DFT results

## C<sub>2</sub>NbSc (space group P6<sub>3</sub>/mmc), La-on-Sc substitution, 1 of 8 replaced
r²SCAN+SOC results
density of states within about 0.4 eV of the Fermi level: 0.278 states/eV per atom

## AgAl<sub>3</sub>Ba<sub>2</sub>Zn<sub>4</sub> (space group P-4m2), neutral Ag vacancy defect, 40-atom host supercell
v2-sregTM results
density of states within about 0.4 eV of the Fermi level: 0.527 states/eV per atom

## CuMg<sub>3</sub>Sc<sub>4</sub> (space group P4/mmm), neutral Mg on the Sc site (13-fold site), 32-atom host supercell
HSEsol results
density of states within about 0.4 eV of the Fermi level: 0.646 states/eV per atom

## AlCu<sub>2</sub>Ta (space group P4mm)
r²SCAN+D3(BJ) results
density of states within about 0.4 eV of the Fermi level: 0.357 states/eV per atom

## TaNb2CN2 (space group P-6m2), Zr substituting for Nb (next to 3 C and 3 N), 1 in 16
PBEsol results
density of states within about 0.4 eV of the Fermi level: 0.344 states/eV per atom

## Al<sub>3</sub>Rh<sub>4</sub>Ti (space group P4/mmm), neutral Ti on the Al site (site 2 of 3), 32-atom host supercell
r²SCAN+rVV10 results
density of states within about 0.4 eV of the Fermi level: 0.581 states/eV per atom

## CCo<sub>2</sub>MgRh (space group Pmmm), Li-on-Mg substitution, 1 of 6 replaced
HISS results
remark: doubtful: the cells may be in different spin or electronic states, so their differences needn't come from the stated change
density of states within about 0.4 eV of the Fermi level: 0.235 states/eV per atom
spin polarisation near the Fermi level: 8.00 %
net spin moment of the cell: 19.67 μB
largest spin moment on one atom: 1.836 μB

## Ca2Cu3Ga (space group P63/mmc), neutral Ca-on-Ga antisite, 36-atom cell
HISS results
density of states within about 0.4 eV of the Fermi level: 0.370 states/eV per atom

## Al<sub>3</sub>Zn<sub>2</sub> (space group P-3m1), neutral Zn on the Al site (next to 6 Al and 6 Zn), 35-atom host supercell
HSE06 results
density of states within about 0.4 eV of the Fermi level: 0.324 states/eV per atom

## PdS<sub>8</sub>Ti<sub>4</sub> (space group C2/m), neutral S vacancy defect (site 2 of 3), 26-atom host supercell
HSE06 results
density of states within about 0.4 eV of the Fermi level: 0.326 states/eV per atom

## ordered Ta<sub>0.5</sub>Nb<sub>0.5</sub>Ir<sub>2</sub> (space group P1)
r2SCAN results
density of states within about 0.4 eV of the Fermi level: 0.604 states/eV per atom
energy of mixing from TaIr2 and NbIr2 in the C2/m structure: 0.339 meV/atom

## CaCoCuGe2 (space group I-4m2), neutral Ge-on-Cu antisite, 25-atom cell
PBEsol results
density of states within about 0.4 eV of the Fermi level: 0.665 states/eV per atom
spin polarisation near the Fermi level: -7.88 %
largest spin moment on one atom: 0.458 μB

## HfZr3N4 (space group P-6m2), neutral N vacancy (next to 6 Zr), 32-atom cell
LDA results
density of states within about 0.4 eV of the Fermi level: 0.314 states/eV per atom

## NbPd<sub>2</sub>Pt<sub>5</sub> (space group I4/mmm), neutral Pt on the Nb site, 32-atom host supercell
r2SCAN results
density of states within about 0.4 eV of the Fermi level: 0.944 states/eV per atom

## GeLa<sub>3</sub>N (space group C2/m), neutral La vacancy defect (13-fold site), 30-atom host supercell
HSEsol results
density of states within about 0.4 eV of the Fermi level: 0.492 states/eV per atom

## Ge<sub>4</sub>Ir (space group P3<sub>1</sub>21), Zn-on-Ge substitution (site 2 of 3), 1 of 24 replaced
r²SCAN+rVV10 results
density of states within about 0.4 eV of the Fermi level: 0.263 states/eV per atom